monoclinic TiZrN (010) surface (space group C2/m, monoclinic), film 9.5 angstroms in thickness / WC (remark: doubtful: it includes the strain energy of another functional's geometry) / surface energy σ 2.34 J m⁻²
rhombohedral Al$_2$CaB$_2$O$_7$ (space group R$\bar{3}$c, rhombohedral) / PBEsol (remark: doubtful) / directional harmonic mean hole mass ⟨1/m$_h$*⟩⁻¹ 4.411 mₑ
trigonal Fe$_2$HfBa$_3$O$_9$ (space group P$\bar{3}$m1, trigonal), neutral oxygen-site vacancy (V$_{\mathrm{O}}$) (next to 1 Fe and 1 Hf), supercell of 30 atoms / PBEsol / net magnetic moment of the simulation cell (spin only) 14 Bohr magnetons / highest spin magnetic moment among all atomic sites 3.479 Bohr magnetons
orthorhombic Ti$_2$BN (space group Cmcm, orthorhombic) / LDA / electronic density of states near the Fermi level (within about 0.2 eV) 0.356 states/eV per atom
rhombohedral Co$_6$Ti$_7$ (space group R$\bar{3}$m, rhombohedral), neutral titanium-site vacancy (V$_{\mathrm{Ti}}$) (6-fold site), supercell of 52 atoms / r2SCAN / electronic density of states near the Fermi level (within about 0.4 eV) 1.039 states/eV per atom
GdVO4 (space group I41/a), (001) surface, 11.3 Å film / PBEsol / ionisation energy 7.15 eV
MoSi2-type AlAu$_2$ (space group I4/mmm, tetragonal), palladium incorporated on the aluminum sublattice (Pd$_{\mathrm{Al}}$), substitution level 1/9 / WC / electronic density of states near the Fermi level (within about 0.4 eV) 0.278 states/eV per atom
triclinic Zr$_4$Hf$_3$CN$_6$ (space group P1, triclinic), neutral nitrogen-site vacancy (V$_{\mathrm{N}}$) (site 1 of 6), supercell of 28 atoms / r2SCAN+SOC / electronic density of states near the Fermi level (within about 0.4 eV) 0.304 states/eV per atom
hexagonal Nb$_4$Ta$_2$CN$_5$ (space group P$\bar{6}$m2, hexagonal), antimony incorporated on the nitrogen sublattice (Sb$_{\mathrm{N}}$) (site 1 of 3), substitution level 1/20 / PBEsol / electronic density of states near the Fermi level (within about 0.4 eV) 0.303 states/eV per atom
tetragonal Ir$_2$TaTi (110) surface (space group P4/mmm, tetragonal), film 8.2 angstroms in thickness / PBEsol / electron work function 4.60 eV
hexagonal PbFe$_3$Ge$_2$ (space group P6/mmm, hexagonal) / PBEsol+DMFT / maximum dynamically screened moment of a d shell in the paramagnetic state 1.015 Bohr magnetons / maximum instantaneous local moment of a d shell 1.919 Bohr magnetons / QP mass enhancement 2.595
tetragonal ordered Hf$_{0.5}$Zr$_{0.5}$IrSb (space group P$\bar{4}$2m, tetragonal) / PBEsol / electronic density of states near the Fermi level (within about 0.4 eV) 0.309 states/eV per atom / G$_{VRH}$ 65.12 GPa / E$_{VRH}$ 171.1 GPa / elastic constant C$_{11}$ 251.6 GPa / elastic constant C$_{12}$ 107.0 GPa / elastic constant C$_{13}$ 105.9 GPa